Simulation summary

HSE06 run on h-BN (P6_3/mmc, #194), complex of beryllium on the boron site and beryllium on the boron site, at the measured lattice, charge -1, spin 1/2, about C2 symmetry, nucleus: N with 2 B at 1.41 Å and 1 Be at 1.56 Å, 2.59 Å from the atom with the most spin, mean of 2 alike finished: atomic p spin population ρp (PAW sphere) = 0.034 electrons